Task: estimate the RPBE on r2SCAN+rVV10 geometries result for a short-circuited metal-insulator-metal stack (metal: Pt(111), insulator: wurtzite Al₀.₆₇Sc₀.₃₃N(0001)) (8 cation planes thick, ordered alloy with zigzag chains of the rarer cation, at -2% biaxial strain, fcc Pt strained to fit the film, abrupt single-domain model) (remark: the same calculation in HSE06 missed its lab check).
Answer: electron Schottky barrier height with polarization pointing away from the interface 1.87 eV, Schottky barrier for electrons Φ_Bn (P toward the contact) 2.25 eV, p-type SBH (polarization away from the interface) 1.37 eV and hole barrier height for polarization directed toward the interface 1.00 eV